Computed values

Al₄Sb₂AsP [P-42m]
functional: DFT-PBE
directional harmonic mean hole mass ⟨1/m_h*⟩⁻¹: 0.204 mₑ
G_VRH: 34.78 GPa
E_VRH: 87.44 GPa
C11: 92.62 GPa
C12: 43.59 GPa